Calculated properties

Formula	Space group	Theory	Result
chlorine monofluoride	P2$_{1}$/c	HSE06+D3	computed direct band gap 4.400 eV
Zr$_{3}$AgAu$_{5}$Al$_{3}$	Imm2	N12	density of states N(E) averaged over approximately E$_{F}$ ± 0.4 eV 0.364 states/eV per atom